We ran PBEsol+D3(BJ) on zinc blende AlAs and found that its maximum phonon frequency at Γ (simulation cell) is 395.1 cm-1.
When a neutral native B interstitial in EuB6 (space group Pm-3m) (28-atom supercell) is calculated with PBEsol (remark: doubtful), the electronic DOS in a window of about ±0.4 eV centered on the Fermi energy is 0.344 states/eV per atom and the spin polarization near EF is 74.00 %.
We ran PBEsol on a Cd-on-Al substitution (site 1 of 2) in InGaAl2P4 (space group R3m) (on 1 of 8 sublattice sites) (remark: doubtful) and found that its total magnetic moment per cell is 0.293 μ_B and its largest on-site spin moment is 0.025 μ_B.
We ran mBJ on V substituting for Ti in TiPN3 (space group Amm2) (1 in 6) and found that its total magnetic moment per cell is 1 μ_B and its largest on-site spin moment is 0.809 μ_B.
When TiNbO4(100) surface (space group I-4m2) (5.9 Å thin film) is calculated with BLYP, the electronic DOS in a window of about ±0.2 eV centered on the Fermi energy is 0.344 states/eV per atom and the largest on-site spin moment is 0.287 μ_B.
We ran PET-MAD-S 1.6 (machine-learned potential) on Zn5CdSe3Te3 (space group P31m) and found that its volume per atom is 26.6 Å³ per atom.
We ran PET-OMAD-S (machine-learned potential) on neutral interstitial C in R8 Ge (space group R-3) (32-atom cell, μi = μi(pure element)) and found that its E_form is 2.80 eV.
When Ti substituting for Zr in AuBe5-type ZrNi5 (space group F-43m) (1 in 4) is calculated with PBE, the ΔE_sub is 0.63 eV.
We ran PBEsol on the (110) surface of CoAg (space group P4/nmm) (5.8 Å film) and found that its electronic DOS in a window of about ±0.2 eV centered on the Fermi energy is 0.679 states/eV per atom, its spin polarization near EF is -51.55 % and its largest on-site spin moment is 1.845 μ_B.
We ran r2SCAN on S substituting for P in K4PCl (space group R-3m) (1 in 4) and found that its ΔE_sub is -2.24 eV.
We ran r2SCAN on InGaAlAs3 (space group Imm2) and found that its orientationally averaged effective hole mass (harmonic average) is 0.147 m₀.
When Sb substituting for Si in stishovite (SiO2) (space group P42/mnm) (1 in 8) is calculated with PET-OMat-S (machine-learned potential), the ΔE_sub is 7.20 eV.
When ilmenite CoTiO3(0001) surface (9.3 Å thin film) is calculated with PBE, the magnetic moment per atom is 0.60 Bohr magnetons per atom.
When bcc Fe(001) surface (space group Im-3m) (9.9 Å thin film) is calculated with PBE, the electron work function is 3.86 eV. Experiment gives the (001) surface of Fe (Im-3m) a work function of 4.4 eV ((001) face, approximate value).
When a Si-on-Ga substitution in GaAlN2 (space group Pmc2_1) (on 1 of 8 sublattice sites) is calculated with revTPSS (remark: doubtful: it includes the strain energy of another functional's geometry), the ΔE_sub is 0.58 eV.
We ran PET-OMat-S (machine-learned potential) on PtAu5(100) surface (space group C2/m) (21.2 Å thin film) and found that its surface formation energy is 0.76 J/m².
We ran PBE0@PBE on a freestanding sheet of AlSe (space group C2/m) (4 monolayers) and found that its VBM depth below vacuum is 5.64 eV.
We ran PBE on LuNi2B2C(100) surface (space group I4/mmm) (3.4 Å thin film) (remark: doubtful: it includes the strain energy of another functional's geometry) and found that its surface formation energy is 2.19 J/m².
When a P-on-O substitution (4-fold site) in HInO2 (space group Pmn2_1) (on 1 of 16 sublattice sites) is calculated with r2SCAN, the ΔE_sub is 6.07 eV.
When Ta2WPtSi3Ge (space group Pm) is calculated with PBE, the calculated band gap is 0.00 eV.
We ran HSE06@PBE on BiSbSeTe2 (space group R3m) (remark: doubtful: the gap is so narrow that the bands may be crossed or inverted) and found that its calculated minimum direct band gap is 0.041 eV.
When TiSiC2(11-20) surface (space group P6_3mc) (4.9 Å thin film) is calculated with PET-OMat-S+D3(BJ) (machine-learned potential), the surface formation energy is 2.35 J/m².
We ran LDA on NbCo2Ni (space group P4/mmm) (remark: doubtful: it includes the strain energy of another functional's geometry) and found that its heat of formation is -0.29 eV atom⁻¹.
When ZrTi(10-10) surface (space group P-3m1) (10.5 Å thin film) is calculated with optB86b-vdW (remark: doubtful: it includes the strain energy of another functional's geometry), the surface formation energy is 1.93 J/m².